formula	symmetry	system	functional	result
orthorhombic YAlO3 (yttrium orthoaluminate)	No. 62	(001) in-plane biaxial strain of -0.8%	PET-MAD-S 1.6 (machine-learned potential)	strain energy per atom 1.543 meV/atom; average in-plane stress (tensile positive) -3.073 GPa
TiTaCo2Si2	Amm2	-	DFT (PBEsol)	formation enthalpy -0.4 eV atom⁻¹
Hf5Mo	Cmmm	-	HISS	lowest Γ-point phonon frequency excluding acoustic modes (imaginary reported as negative) 68.84 cm-1
corundum-type vanadium sesquioxide	No. 167	ε_[0001] = +2.4%, uniaxial	rVV10	magnetization M 0.5 μB/atom